First-principles data

With PBEsol, we obtain for Re2Cu2PAs (P4mm) (at the lattice parameters of Cu2Mn2PAs) a magnetic moment per atom of 0.1 μB/atom.
With PBEsol, we obtain for TiNiPr2O6 (Fm-3m) (remark: doubtful) a magnetic moment per atom of 0.6 μB/atom.
Calculations on face-centered cubic La with WC yield a DOS within ~0.2 eV of EF of 1.823 states/eV per atom.
Calculations on Al2GaP3 (P3m1) with PBEsol0 yield a theoretical minimum direct energy gap of 3.459 eV.
Calculations on cubic perovskite NbSrO3 (Pm-3m) (-1.5% strain along [110], no Poisson relaxation) with PBE (remark: doubtful) yield a DOS within ~0.2 eV of EF of 0.246 states/eV per atom.
Calculations on ZrHfCo4Si4 (Cmmm) (+3% strain along [010], no Poisson relaxation) with PBE yield a DOS within ~0.2 eV of EF of 0.527 states/eV per atom, a strain-induced change in total energy of 11.48 meV/atom and an applied uniaxial stress (σ > 0 for tension) of 9.066 GPa.
Calculations on ZnMgCa2N2I2 (Cmm2) with PBEsol+D3 yield an orientationally averaged effective hole mass (harmonic average) of 1.860 m0.
With PBE, we obtain for V2Ti2ZrN5 (Immm) (ε_biax = -0.5% in the (001) plane) a DOS within ~0.2 eV of EF of 0.605 states/eV per atom, a strain-induced change in total energy of 0.855 meV/atom and an average in-plane normal stress (+ tensile, − compressive) of -2.734 GPa.